Calculated properties

formula	case	theory	remark	result
reaction Pt(CH3)2(CO)2* → Pt(CH3)(CO)2* + CH3* on Si-terminated PtSi(011) (axes b < a < c) precovered with 5.7 Cl per nm²	simulation cell of 1.58 nm² in the surface plane	optB88-vdW//rev-vdW-DF2	the same calculation in rev-vdW-DF2 missed its lab check on clean surfaces' barriers; the surface itself rearranges	intrinsic activation energy of the surface step, from the adsorbed reactant 1.86 eV
decomposition of adsorbed IrCl(CO)3 to adsorbed IrCl(CO)2 and adsorbed CO on Ir(111) with 7.8 preadsorbed O atoms per nm²	simulation cell of 1.03 nm² in the surface plane	optB88-vdW//rev-vdW-DF2	the same calculation in rev-vdW-DF2 missed its lab check on clean surfaces' barriers; the layer rearranges into a higher form than its reference, and a lower one may exist	intrinsic activation energy of the surface step, from the adsorbed reactant 0.38 eV; transition-state energy referenced to the vapor-phase reactant -1.50 eV; TS energy shift, covered minus clean surface, gas-referenced 1.71 eV
reaction Ti(CH3NCH2)(N(CH3)2)* → Ti(N(CH3)2)* + CH3NCH2* on Si/Ti-terminated Ti5Si3(0001)	-	r²SCAN+rVV10//rev-vdW-DF2	the same calculation in rev-vdW-DF2 missed its lab check; run without spin, with rev-vdW-DF2's change with spin added; the program warned about an electronic state	intrinsic activation energy of the surface step, from the adsorbed reactant 0.85 eV
surface reaction NiCl2(ads) → NiCl(ads) + Cl(ads) on Ni/Si-terminated NiSi(111) with 2.6 Si adatoms per nm²	simulation cell of 1.16 nm² in the surface plane	optB88-vdW//rev-vdW-DF2	the same calculation in rev-vdW-DF2 missed its lab check on clean surfaces' barriers; it may split as it lands	intrinsic activation energy of the surface step, from the adsorbed reactant 0.23 eV
reaction C2H6* → 2 CH3* on Al/Cu-terminated θ-CuAl2(101)	-	RPBE//rev-vdW-DF2	the reactant is unbound in this method, so this means little	intrinsic activation energy of the surface step, from the adsorbed reactant 2.46 eV
bond-breaking step H2O* → OH* + H* on iodine-precovered molybdenum (321), 6.3 I nm⁻²	simulation cell of 1.11 nm² in the surface plane	rev-vdW-DF2	this method missed its lab check on clean surfaces' barriers	intrinsic activation energy of the surface step, from the adsorbed reactant 0.43 eV; reverse barrier height, Eb,rev, from products at infinite separation on the surface 1.61 eV; TS energy shift, covered minus clean surface, gas-referenced 0.32 eV
the reaction Al(acac)I2* → AlI2* + acac* on Al/Cu-terminated η2-CuAl(001) (axes b < c < a)	acac: acetylacetonate	optB88-vdW//rev-vdW-DF2	the same calculation in rev-vdW-DF2 missed its lab check	intrinsic activation energy of the surface step, from the adsorbed reactant 0.84 eV; transition-state energy referenced to the vapor-phase reactant -1.75 eV
reaction NiCp(NO)* → Ni(Cp)* + NO* on Ni-terminated δ-Ni2Si(100) (axes b < a < c)	-	r²SCAN+rVV10//rev-vdW-DF2	the same calculation in rev-vdW-DF2 missed its lab check; an adsorbate's ring lies on the surface, and has nearly left its metal	intrinsic activation energy of the surface step, from the adsorbed reactant 0.67 eV
splitting of surface-bound OH into adsorbed hydrogen and oxygen atoms on Rh(100)	-	RPBE//rev-vdW-DF2	-	intrinsic activation energy of the surface step, from the adsorbed reactant 0.95 eV
CH2CHCHCH* → CHCHCHCH* + H* on the Al-terminated Ni2Al3(10-11) surface	-	RPBE//rev-vdW-DF2	-	intrinsic activation energy of the surface step, from the adsorbed reactant 1.31 eV
SiH3Cl* dissociation to SiH2Cl* + H* on the (112) face of Si-terminated tetragonal MoSi2 carrying 2.4 (CH3)3CN per nm²	simulation cell of 1.65 nm² in the surface plane	RPBE//rev-vdW-DF2	the reactant is unbound in this method, so this means little	intrinsic activation energy of the surface step, from the adsorbed reactant 1.09 eV
reaction Zr(MeCp)* → Zr(cyclo[C(CH2)CHCHCHCH])* + H* on Al-terminated D023-ZrAl3(110)	-	RPBE//rev-vdW-DF2	the barrier may be too low, as DFT didn't follow the whole path	intrinsic activation energy of the surface step, from the adsorbed reactant 1.11 eV
decomposition of chemisorbed or physisorbed CH2C(CH)CH2 to surface-bound CH2C(CH)CH and H on Al/Ru-terminated RuAl(110)	-	RPBE//rev-vdW-DF2	-	intrinsic activation energy of the surface step, from the adsorbed reactant 0.67 eV
SiH2I2* → SiH2I* + I* on Co/Si-terminated CoSi(100) with 3.4 preadsorbed CH2CHCH2 per nm²	simulation cell of 1.17 nm² in the surface plane	RPBE//rev-vdW-DF2	the layer rearranges into a higher form than its reference, and a lower one may exist; it may split as it lands; the barrier may be too high, as the path starts above the reactants' lowest state; the reactant is unbound in this method, so this means little	intrinsic activation energy of the surface step, from the adsorbed reactant 0.67 eV
Al(CH3)2Cl(ads) → Al(CH3)Cl(ads) + CH3(ads) on Al3Sc(111) (Al/Sc termination, Al precoverage 16.4 nm⁻²)	simulation cell of 1.16 nm² in the surface plane	r²SCAN+rVV10//rev-vdW-DF2	the same calculation in rev-vdW-DF2 missed its lab check on clean surfaces' barriers; the surface itself rearranges; an adsorbed state may be short-lived; the saddle has no imaginary mode on a rigid slab	intrinsic activation energy of the surface step, from the adsorbed reactant 0.30 eV
reaction Hf(CH3)2Cp2* → Hf(CH3)Cp2* + CH3* on Si-terminated HfSi(210) (axes b < c < a)	-	r²SCAN+rVV10//rev-vdW-DF2	the same calculation in rev-vdW-DF2 missed its lab check; the barrier may be too low, as DFT didn't follow the whole path	intrinsic activation energy of the surface step, from the adsorbed reactant 0.75 eV; transition-state energy referenced to the vapor-phase reactant -0.65 eV
reaction Al(dmap)I2* → Al(dmap)I* + I* on Al/Ni-terminated NiAl(110)	dmap: 1-dimethylamino-2-propoxide	optB88-vdW//rev-vdW-DF2	the same calculation in rev-vdW-DF2 missed its lab check; a bond is so stretched that an adsorbate may be little more than its pieces; the barrier may be too low, as DFT didn't follow the whole path	intrinsic activation energy of the surface step, from the adsorbed reactant 0.01 eV
breakdown of Hf(NH2)F2 already adsorbed on Hf/N-terminated HfN(100) into HfF2* and NH2*	-	RPBE//rev-vdW-DF2	-	intrinsic activation energy of the surface step, from the adsorbed reactant 1.26 eV
H loss from SiH2Cl2* to give SiHCl2* and H* on the Si-terminated (111) facet of NiSi2 already carrying 15.6 Si adatoms per nm²	simulation cell of 1.15 nm² in the surface plane	r²SCAN+rVV10//rev-vdW-DF2	the same calculation in rev-vdW-DF2 missed its lab check on clean surfaces' barriers	intrinsic activation energy of the surface step, from the adsorbed reactant 0.77 eV; transition-state energy referenced to the vapor-phase reactant 0.45 eV; TS energy shift, covered minus clean surface, gas-referenced 0.26 eV
surface reaction SiCH3* → CH3* + Si* on the Si-terminated Mo5Si3(110) surface	-	optB88-vdW//rev-vdW-DF2	the same calculation in rev-vdW-DF2 missed its lab check; a much lower path may exist	intrinsic activation energy of the surface step, from the adsorbed reactant 1.51 eV
decomposition of chemisorbed or physisorbed SiHF to surface-bound SiF and H on Co/Si-terminated CoSi2(110)	-	optB88-vdW//rev-vdW-DF2	the same calculation in rev-vdW-DF2 missed its lab check	intrinsic activation energy of the surface step, from the adsorbed reactant 0.31 eV
bond-breaking step SiH(CH3)3* → Si(CH3)3* + H* on fluorine-precovered ruthenium (0001), 11.8 F nm⁻²	simulation cell of 1.02 nm² in the surface plane	optB88-vdW//rev-vdW-DF2	the same calculation in rev-vdW-DF2 missed its lab check on clean surfaces' barriers; the barrier may be too high, as the path starts above the reactants' lowest state	intrinsic activation energy of the surface step, from the adsorbed reactant 1.16 eV
reaction AlCl3* → AlCl2* + Cl* on Al-terminated γ-TiAl(110) precovered with 17.5 Al per nm²	simulation cell of 1.37 nm² in the surface plane	optB88-vdW//rev-vdW-DF2	the same calculation in rev-vdW-DF2 missed its lab check on clean surfaces' barriers	intrinsic activation energy of the surface step, from the adsorbed reactant 0.27 eV; transition-state energy referenced to the vapor-phase reactant -1.31 eV; TS energy shift, covered minus clean surface, gas-referenced 0.46 eV
SiCl4* → SiCl3* + Cl* on Si-terminated IrSi(011) (b < a < c) with 19.1 Ir nm⁻² preadsorbed	simulation cell of 1.57 nm² in the surface plane	rev-vdW-DF2	this method missed its lab check on clean surfaces' barriers; the surface itself rearranges	intrinsic activation energy of the surface step, from the adsorbed reactant 0.24 eV